Calculated properties

| Crystal | Symmetry | Case | Theory | Remark | Result |
|---|---|---|---|---|---|
| Nb | Im-3m | Sb on Nb's site at the 1/2⟨111⟩ edge dislocation, Burgers vector 1/2⟨111⟩, line along ⟨112⟩, glide plane (110), one defect per 8.0 Å of line | DFT (PBEsol) | - | dNN(Sb) at the dislocation core 2.82 Å; Löwdin charge on Sb at the dislocation core -0.08 e; distance of the lowest-energy site from the dislocation core centre 1.9 Å; excess Voronoi cell volume at its preferred segregation site in the solute-free core 12.2 % |
| amorphous In-Ga-Zn oxide (In:Ga:Zn = 3:1:1) | - | In atom (neighbours O at 2.06, 2.12, 2.12, 2.14 and 2.18 Å; nearest metal Zn at 3.02 Å), defect-free, quenched sample 6 | LAK ΔSCF on r²SCAN geometries | not checked against measurements; a learned potential made the glass | In 3d XPS binding energy shift vs. the mean over In atoms in the defect-free film -0.07 eV |
| intermediate (IM) formed from MoOCl3 and SiF2 en route to the insertion product MoO(SiClF2)Cl2 in the gas phase | - | doublet, with both the old and the new bonds | PW6B95-D3(BJ)//ωB97X-D3(BJ) | not checked against measurements | ΔH(298 K) relative to separated reactants -110.6 kJ mol⁻¹ |
| bilayer of α-In2Se3-type Al2Te3 (fourfold side down) on α-In2Se3-type Al2Te3 (fourfold side up) in AcBbA AbBcA stacking | - | sites lettered from the bottom, anions in capitals | DFT-LDA | not checked against measurements | energy difference from the AcBbA BcCaB-stacked bilayer 75.32 meV per unit cell; vdW gap d_vdW (atomic plane to atomic plane) 4.202 Å |
| ordered AlSb0.125As0.875 | F-43m | magnesium interstitial defect, an ordered alloy, with the pure elements as reservoirs | HSE06 hybrid DFT | a lower state may be missing; the guest may have taken a host atom's site; not checked against measurements | defect formation energy of the 0 charge state for EF at the valence band edge 2.16 eV |
| tungsten (110) (clean starting surface, added oxygen coverage 7.1 nm⁻²) | - | recoil ejection of W from the surface, kick along the outward normal to the W atom, which has 10 W-W and 2 W-O bonds to the surface and lies 1.15 Å below the highest atom, 0.85 nm² cell at 0 K, one trajectory after a recoil of 14.09 eV | r²SCAN molecular dynamics | - | W restoring force (t = 140.06 fs) 1.58 eV/Å; W restoring force (t = 182.01 fs) 0.96 eV/Å; W restoring force (t = 232.31 fs) 0.29 eV/Å; W restoring force (t = 286.3 fs) 0.15 eV/Å |
| α-cristobalite SiO2(101) with 4.9 single silanols per nm² | - | reaction O-Pd(acac)* + N2H4 → O-Pd(NHNH2)* + Hacac (co-reactant's ligand exchange; following O-H* + Pd(acac)2 → O-Pd(acac)* + Hacac; the grafted Pd is bonded to one O and one OH of the surface), 1.63 nm² cell | HSE06-D3(BJ)//r²SCAN+rVV10 | its electronic state is in doubt | calculated post-reaction bandgap of the thin slab with surface states included and any volatile product desorbed 2.48 eV; ε_HOMO of the product slab relative to the vacuum level after removal of any volatile product -6.05 eV; energy of the slab's lowest unoccupied state relative to the vacuum level after reaction and removal of any gas-phase product -3.56 eV |
| HfO2 with an interfacial layer of SiO2 on Si0.75Ge0.25(001) strained to match silicon | - | Si atom (bonded to 1 F at 1.60 Å, 1 O at 1.65 Å, 1 Si at 2.31 Å and 1 Ge at 2.33 Å; bonded to the added F; 0.7 Å into the Si0.75Ge0.25 from the Si0.75Ge0.25/SiO2 interface at the channel's upper face) at a Si dangling bond (backed by one Ge, one O and one Si) with added F (charge 0; 0.2 Å into the Si0.75Ge0.25 from the Si0.75Ge0.25/SiO2 interface at the channel's upper face) in a stack | HSE06 hybrid DFT | one small model of the interface; the alloy is an ordered stand-in | ground-state Si partial charge from intrinsic atomic orbitals 1.13 e |